Computed values

harmonic transition-state theory on r2SCAN+rVV10//rev-vdW-DF2 predicts that the reaction cyclo[C(CF3)CHC(CF3)OSiO]* → SiOC(CF3)(CHC(CF3)(O))* on Ir(111) (remark: the same calculation in rev-vdW-DF2 missed its lab check on barriers) has a log10 k$_{f}$(200 °C) in s⁻¹ of 7.4, a log10 k$_{f}$(300 °C) in s⁻¹ of 8.3, a log10 k$_{f}$(400 °C) in s⁻¹ of 8.9 and a log10 k$_{r}$ (s⁻¹) for the reverse reaction at 300 °C of 9.6.